Computed values

compound, symmetry, theory, isochoric specific heat at 298 K [J/(g K)]
monoclinic RbGaS2, C2/c, r²SCAN+rVV10, 0.417